{"compound": "Mo2SSe2Te", "space_group": "P3m1", "system": "at 6 GPa", "method": "PBE+D3(BJ)", "lattice parameter a [angstrom]": 3.234, "unit cell dimension c [angstrom]": 12.24, "density [g/cm³]": 7.629, "mean nearest-neighbor separation [angstrom]": 2.499, "distance from tellurium to the closest atom in its first coordination shell [angstrom]": 2.677, "distance from tellurium to the furthest atom in its first coordination sphere [angstrom]": 2.677}
{"compound": "trigonal TiSn₂SiO₈", "space_group": "P3m1, #156", "system": "pressurized to 4 GPa", "method": "DFT (PBEsol)", "dilatation ΔV/V [%]": -3.738}